Calculated properties

1. Cd₃ZnSe₃Te [Cm], (010) slab, 4.3-Å-thick slab: hybrid DFT (HSE06) avg. NN distance r_NN 2.512 angstrom, film thickness measured between the outermost atomic centers 3.113 angstrom, shortest nearest-neighbor distance 2.386 angstrom
2. NbSn₂S₆ [C2/m], isolated sheet, 1 ML: r²SCAN+D3(BJ) avg. NN distance r_NN 2.509 angstrom, geometric thickness (center to center of the outermost atoms) 2.992 angstrom, a-axis lattice constant 3.555 angstrom, b-axis length 19.30 angstrom
3. BaRhPdSb2, (100) film, about 9 Å thick (on the ordered crystal's own axes), with Ni for the outermost Rh: DFT (PBEsol) avg. NN distance r_NN 2.708 angstrom, geometric thickness (center to center of the outermost atoms) 7.241 angstrom, first-neighbor distance from a substitutional site to the film's host atoms 2.473 angstrom
4. Y₃CuGa₂Al₃ [P-62m], (10-10) slab, 12.0-Å-thick slab: DFT (r2SCAN) avg. NN distance r_NN 2.738 angstrom, film thickness measured between the outermost atomic centers 10.81 angstrom, shortest nearest-neighbor distance 2.647 angstrom